Calculated properties

Within r2SCAN on r2SCAN+rVV10 geometries, a C atom (in C8H20HfO4; bonded to 2 H, O and C; C-O 1.41 Å, C-C 1.52 Å; one of 3 alike) of reacted Hf(OEt)4 (split into C6H15HfO3 (on O) and C2H5O (on Si)) on OH-terminated amorphous SiO2 (4.1 OH nm⁻²) (coverage 0.34 per nm²) (remark: one small patch, and a learned potential made the glass; the surface is metastable, as it has a lower form; other products may be lower) is found to have an atoms-in-molecules (AIM) charge on C in the ground state of 0.62 e, a final-state partial charge on C from Bader analysis, including the charge of the core hole of -0.51 e, an increase in the adsorbate's Bader electron population with the core hole (an overestimate of the charge transfer) of 0.06 and a spread of the C 1s initial-state shifts across like atoms (highest minus lowest) of 0.35 eV.